## Ge dangling bond back-bonded to three Ge atoms near the Al2O3/Ge(001) interface, 0.7 Å into the Ge from interface 1, the upper (001) face of Ge against Al2O3, total charge +1, reaction: Ge-H → bare Ge + H in a nearby bond
r2SCAN meta-GGA results
remark: one path at one site in one model; the bonds that change differ from those named; an end point may not be fully relaxed; not checked against measurements
energy of the final state relative to the neutral passivated site alone and a hole at the valence edge of Ge: 0.95 eV